DFT results

| Compound | Case | Theory | Remark | Result |
|---|---|---|---|---|
| the reaction CH3CH(CH3)OH* → CH3CH(CH3)O* + H* on Ir(111) precovered with 1.9 hfac per nm² | 1.61 nm² cell, hfac: hexafluoroacetylacetonate | harmonic transition-state theory on r²SCAN+rVV10//rev-vdW-DF2 | the same calculation in rev-vdW-DF2 missed its lab check on clean surfaces' barriers; may be too fast, as any rise to the separated fragments isn't counted | log₁₀ of the forward rate constant k_f (s⁻¹) at 200 °C 4.5; log₁₀ of the forward rate constant k_f (s⁻¹) at 300 °C 6.0; log₁₀ of the forward rate constant k_f (s⁻¹) at 400 °C 7.2 |
| decomposition of Al(CH3)2(Cp)* into Al(CH₃)₂* and (Cp)* on Al/Ir-terminated IrAl(110) | - | harmonic transition-state theory on rev-vdW-DF2 | this method missed its lab check on barriers; an adsorbate's ring lies on the surface, and has nearly left its metal | log₁₀ of the forward rate constant k_f (s⁻¹) at 200 °C 7.5; log₁₀ of the forward rate constant k_f (s⁻¹) at 300 °C 8.6; log₁₀ of the forward rate constant k_f (s⁻¹) at 400 °C 9.4 |
| loss of SiH₃ from adsorbed SiH₃N(CH₃)₂, giving N(CH₃)₂* and SiH₃*, on Si-terminated CoSi₂(111) already carrying 6.3 CH₂CHCH₂ per nm² | surface cell area 1.12 nm² | harmonic transition-state theory on rev-vdW-DF2 | this method missed its lab check on clean surfaces' barriers; the surface itself rearranges; the barrier may be too high, as the path starts above the reactants' lowest state; the layer rearranges into a higher form than its reference, and a lower one may exist; the search may have missed a lower arrangement of the layer; the barrier may be too low, as DFT didn't follow the whole path; a lower path may have been missed; may be too fast, as any rise to the separated fragments isn't counted | log₁₀ of the forward rate constant k_f (s⁻¹) at 200 °C -66.8; log₁₀ of the forward rate constant k_f (s⁻¹) at 300 °C -53.6; log₁₀ of the forward rate constant k_f (s⁻¹) at 400 °C -44.4 |
| reaction Ni(CH2CHCH2)(Cp)* → Ni(CH2CHCH2)* + (Cp)* on Al-terminated Ni2Al3(10-11) | - | harmonic transition-state theory on r²SCAN+rVV10//rev-vdW-DF2 | the same calculation in rev-vdW-DF2 missed its lab check on barriers; DFT didn't follow the whole path | log₁₀ of the forward rate constant k_f (s⁻¹) at 200 °C 6.0; log₁₀ of the forward rate constant k_f (s⁻¹) at 300 °C 7.1; log₁₀ of the forward rate constant k_f (s⁻¹) at 400 °C 7.9; log₁₀(k_−1/s⁻¹), reverse step, per site with θ = 1 for each reacting adsorbate, T = 300 °C -17.4; reactive sticking coefficient at 300 °C (log10) -0.1 |
| reaction Ti(CH3CH(CH3)O)2* → Ti(CH3CH(CH3)O)(CH3C(CH3)O)* + H* on Si/Ti-terminated C54-TiSi2(131) (axes a < b < c) | - | harmonic transition-state theory on optB88-vdW//rev-vdW-DF2 | the same calculation in rev-vdW-DF2 missed its lab check on barriers; the barrier may be too low, as DFT didn't follow the whole path | log₁₀ of the forward rate constant k_f (s⁻¹) at 200 °C 3.4; log₁₀ of the forward rate constant k_f (s⁻¹) at 300 °C 4.9; log₁₀ of the forward rate constant k_f (s⁻¹) at 400 °C 6.0; log₁₀(k_−1/s⁻¹), reverse step, per site with θ = 1 for each reacting adsorbate, T = 300 °C 7.8 |
| acac-release step BH₂OC(CH₃)(CHC(CH₃)(O))* ⟶ acac* + BH₂* at the Rh(100) surface | acac: acetylacetonate | harmonic transition-state theory on rev-vdW-DF2 | this method missed its lab check on barriers; a lower, chelated state may have been missed; further bonds break past the saddle | log₁₀ of the forward rate constant k_f (s⁻¹) at 200 °C 4.8; log₁₀ of the forward rate constant k_f (s⁻¹) at 300 °C 6.3; log₁₀ of the forward rate constant k_f (s⁻¹) at 400 °C 7.3 |
| Ta(N(CH₃)₂)5(NH₃)* ⟶ Ta(N(CH₃)₂)5* + NH₃* at the N-terminated ε-phase TaN(10-11) surface | - | harmonic transition-state theory on rev-vdW-DF2 | this method missed its lab check on barriers | log₁₀ of the forward rate constant k_f (s⁻¹) at 200 °C 8.6; log₁₀ of the forward rate constant k_f (s⁻¹) at 300 °C 9.0; log₁₀ of the forward rate constant k_f (s⁻¹) at 400 °C 9.2 |
| the reaction Ni(CH2CHCH2)* → Ni* + CH2CHCH2* on Si-terminated NiSi2(111) precovered with 7.8 Si per nm² | 1.15 nm² cell | harmonic transition-state theory on RPBE//rev-vdW-DF2 | the surface itself rearranges; the saddle has no imaginary mode on a rigid slab; DFT didn't follow the whole path | log₁₀ of the forward rate constant k_f (s⁻¹) at 200 °C 3.0; log₁₀ of the forward rate constant k_f (s⁻¹) at 300 °C 5.0; log₁₀ of the forward rate constant k_f (s⁻¹) at 400 °C 6.4; log₁₀(k_−1/s⁻¹), reverse step, per site with θ = 1 for each reacting adsorbate, T = 300 °C 2.8 |
| fragmentation of surface-bound Rh(CH₂CHCH₂)(CO)₂ into surface-bound Rh(CH₂CHCH₂)(CO) and CO on RhAl(110) with Al/Rh termination and a pre-existing Rh adlayer of 15.8 atoms nm⁻² | surface cell area 1.01 nm² | harmonic transition-state theory on rev-vdW-DF2 | this method missed its lab check on clean surfaces' barriers; it may split as it lands; may be too fast, as any rise to the separated fragments isn't counted | log₁₀ of the forward rate constant k_f (s⁻¹) at 200 °C 11.8; log₁₀ of the forward rate constant k_f (s⁻¹) at 300 °C 12.1; log₁₀ of the forward rate constant k_f (s⁻¹) at 400 °C 12.3 |
| CH₃OH* → CH₃* + OH* on CO/Ru(10-15) (CO precoverage = 8.9 nm⁻²) | surface cell area 1.35 nm² | harmonic transition-state theory on RPBE//rev-vdW-DF2 | the layer rearranges into a higher form than its reference, and a lower one may exist; the search may have missed a lower arrangement of the layer; the reactant is unbound in this method, so this means little | log₁₀ of the forward rate constant k_f (s⁻¹) at 200 °C -2.7; log₁₀ of the forward rate constant k_f (s⁻¹) at 300 °C 0.2; log₁₀ of the forward rate constant k_f (s⁻¹) at 400 °C 2.2 |
| the reaction CH3CH2CH3* → CH3CH2CH2* + H* on Al/Cu-terminated η2-CuAl(001) (axes b < c < a) | - | harmonic transition-state theory on optB88-vdW//rev-vdW-DF2 | the same calculation in rev-vdW-DF2 missed its lab check on barriers | log₁₀ of the forward rate constant k_f (s⁻¹) at 200 °C -1.7; log₁₀ of the forward rate constant k_f (s⁻¹) at 300 °C 0.7; log₁₀ of the forward rate constant k_f (s⁻¹) at 400 °C 2.3; log₁₀(k_−1/s⁻¹), reverse step, per site with θ = 1 for each reacting adsorbate, T = 300 °C -0.6; reactive sticking coefficient at 300 °C (log10) -11.2 |
| AlI₂* → AlI* + I* on the Al-terminated NiAl(100) surface | - | harmonic transition-state theory on rev-vdW-DF2 | this method missed its lab check on barriers; an adsorbate has partly split | log₁₀ of the forward rate constant k_f (s⁻¹) at 200 °C 10.3; log₁₀ of the forward rate constant k_f (s⁻¹) at 300 °C 10.6; log₁₀ of the forward rate constant k_f (s⁻¹) at 400 °C 10.8 |
| dissociation of Mo(NH₃)(PF₃)₅* into Mo(NH₃)(PF₃)₄* and PF₃* on Mo/N-terminated β-Mo₂N(001) | - | harmonic transition-state theory on RPBE//rev-vdW-DF2 | a lower path, on which other bonds change too, may exist; only an estimate, as no saddle converged | log₁₀ of the forward rate constant k_f (s⁻¹) at 200 °C 2.3; log₁₀ of the forward rate constant k_f (s⁻¹) at 300 °C 4.4; log₁₀ of the forward rate constant k_f (s⁻¹) at 400 °C 5.9; log₁₀(k_−1/s⁻¹), reverse step, per site with θ = 1 for each reacting adsorbate, T = 300 °C 0.4 |
| the reaction CH3CH2CH3* → CH3CH2CH2* + H* on Al-terminated D023-ZrAl3(110) | - | harmonic transition-state theory on optB88-vdW//rev-vdW-DF2 | the same calculation in rev-vdW-DF2 missed its lab check on barriers | log₁₀ of the forward rate constant k_f (s⁻¹) at 200 °C -1.7; log₁₀ of the forward rate constant k_f (s⁻¹) at 300 °C 0.7; log₁₀ of the forward rate constant k_f (s⁻¹) at 400 °C 2.3; log₁₀(k_−1/s⁻¹), reverse step, per site with θ = 1 for each reacting adsorbate, T = 300 °C 2.1; reactive sticking coefficient at 300 °C (log10) -11.5 |
| surface reaction N₂H₄(ads) → 2 NH₂(ads) on Mo(110) with CO preadsorbed at a coverage of 7.1 nm⁻² | surface cell area 1.12 nm² | harmonic transition-state theory on optB88-vdW//rev-vdW-DF2 | the same calculation in rev-vdW-DF2 missed its lab check on clean surfaces' barriers | log₁₀ of the forward rate constant k_f (s⁻¹) at 200 °C 8.6; log₁₀ of the forward rate constant k_f (s⁻¹) at 300 °C 9.4; log₁₀ of the forward rate constant k_f (s⁻¹) at 400 °C 10.1; log₁₀(k_−1/s⁻¹), reverse step, per site with θ = 1 for each reacting adsorbate, T = 300 °C -11.7 |
| the reaction TiCpCl3* + SiI3* → TiCpCl2* + SiClI3* on Si/Ti-terminated Ti5Si3(0001) | - | harmonic transition-state theory on RPBE//rev-vdW-DF2 | the program warned about an electronic state; the path may rise further; a much lower path may exist; only an estimate, as no saddle converged; further bonds break past the saddle | log10(k_f/s⁻¹) at 200 °C, per site at unit coverages -7.1; log10(k_f/s⁻¹) at 300 °C, per site at unit coverages -3.7; log10(k_f/s⁻¹) at 400 °C, per site at unit coverages -1.2 |
| the reaction Mo(CO)* → Mo* + CO* on Mo/Si-terminated tetragonal MoSi2(110) | - | harmonic transition-state theory on rev-vdW-DF2 | this method missed its lab check on barriers | log₁₀ of the forward rate constant k_f (s⁻¹) at 200 °C 12.1; log₁₀ of the forward rate constant k_f (s⁻¹) at 300 °C 12.2; log₁₀ of the forward rate constant k_f (s⁻¹) at 400 °C 12.3; log₁₀(k_−1/s⁻¹), reverse step, per site with θ = 1 for each reacting adsorbate, T = 300 °C 11.1 |
| conversion of adsorbed CH₃N(C)CH₂CH(CH₃)O and adsorbed oxygen into adsorbed CH₃N(C)CH₂C(CH₃)O and adsorbed OH on Ni(111) | - | harmonic transition-state theory on RPBE//rev-vdW-DF2 | - | log10(k_f/s⁻¹) at 200 °C, per site at unit coverages -3.6; log10(k_f/s⁻¹) at 300 °C, per site at unit coverages -0.6; log10(k_f/s⁻¹) at 400 °C, per site at unit coverages 1.5; log₁₀(k_−1/s⁻¹), reverse step, per site with θ = 1 for each reacting adsorbate, T = 300 °C 4.5 |
| reaction SiCl4* → SiCl3* + Cl* on Si-terminated IrSi(011) (axes b < a < c) precovered with 7.6 Cl per nm² | surface cell area 1.57 nm² | harmonic transition-state theory on RPBE//rev-vdW-DF2 | the barrier may be too high, as the path starts above the reactants' lowest state; the layer rearranges into a higher form than its reference, and a lower one may exist; may be too fast, as any rise to the separated fragments isn't counted; the reactant is unbound in this method, so this means little | log₁₀ of the forward rate constant k_f (s⁻¹) at 200 °C -30.1; log₁₀ of the forward rate constant k_f (s⁻¹) at 300 °C -22.8; log₁₀ of the forward rate constant k_f (s⁻¹) at 400 °C -17.6 |
| dissociation of adsorbed SiH₃N(CH₃)₂ into SiH₂N(CH₃)₂* and H* on Ni-terminated δ-Ni₂Si(100) (lattice parameters b < a < c) bearing 5.7 Cl atoms per nm² | surface cell area 1.05 nm² | harmonic transition-state theory on rev-vdW-DF2 | this method missed its lab check on clean surfaces' barriers; the layer rearranges into a higher form than its reference, and a lower one may exist; it may split as it lands; may be too fast, as any rise to the separated fragments isn't counted | log₁₀ of the forward rate constant k_f (s⁻¹) at 200 °C 12.7; log₁₀ of the forward rate constant k_f (s⁻¹) at 300 °C 12.7; log₁₀ of the forward rate constant k_f (s⁻¹) at 400 °C 12.7 |
| WO₂Cl₂(a) + Si(CH₃)₃(a) → WO₂Cl(a) + SiCl(CH₃)₃(a) on a W(110) surface | - | harmonic transition-state theory on optB88-vdW//rev-vdW-DF2 | the same calculation in rev-vdW-DF2 missed its lab check on barriers; a pose with a barely broken bond is lower; an earlier saddle may be higher | log10(k_f/s⁻¹) at 200 °C, per site at unit coverages -2.8; log10(k_f/s⁻¹) at 300 °C, per site at unit coverages 0.3; log10(k_f/s⁻¹) at 400 °C, per site at unit coverages 2.4 |
| reaction Hf(CH3O)(MeCp)2(CH3)(NH)* → Hf(CH3O)(MeCp)2(NH)* + CH3* on Hf/N-terminated HfN(100) | - | harmonic transition-state theory on RPBE//rev-vdW-DF2 | - | log₁₀ of the forward rate constant k_f (s⁻¹) at 200 °C 6.3; log₁₀ of the forward rate constant k_f (s⁻¹) at 300 °C 7.5; log₁₀ of the forward rate constant k_f (s⁻¹) at 400 °C 8.3; log₁₀(k_−1/s⁻¹), reverse step, per site with θ = 1 for each reacting adsorbate, T = 300 °C 1.4 |
| Si₂Cl₆* → 2 SiCl₃* on F-precovered, Si-terminated TaSi₂(10-12) (15.7 F nm⁻²) | surface cell area 1.53 nm² | harmonic transition-state theory on r²SCAN+rVV10//rev-vdW-DF2 | the same calculation in rev-vdW-DF2 missed its lab check on clean surfaces' barriers; the surface itself rearranges; the layer rearranges into a lower form than its reference; the layer has a lower arrangement that the search missed; the barrier may be far too high, as the path may not begin at the reactant's lowest pose; counts from the reactant's rearranged layer; the top may be too high, as its layer is in a higher form than the reactant's; the search may have missed a lower arrangement of the layer; may include a further rebuilding of the surface; may be too fast, as any rise to the separated fragments isn't counted; further bonds break past the saddle | log₁₀ of the forward rate constant k_f (s⁻¹) at 200 °C -35.1; log₁₀ of the forward rate constant k_f (s⁻¹) at 300 °C -26.8; log₁₀ of the forward rate constant k_f (s⁻¹) at 400 °C -20.9 |
| reaction MoO₂Br₂* → MoO₂Br* + Br* on Si-terminated Mo₃Si(110) precovered with 7.4 Br per nm² | surface cell area 1.35 nm² | harmonic transition-state theory on RPBE//rev-vdW-DF2 | only an estimate, as no saddle converged; may be too fast, as any rise to the separated fragments isn't counted; the reactant is unbound in this method, so this means little | log₁₀ of the forward rate constant k_f (s⁻¹) at 200 °C -28.8; log₁₀ of the forward rate constant k_f (s⁻¹) at 300 °C -22.0; log₁₀ of the forward rate constant k_f (s⁻¹) at 400 °C -17.3 |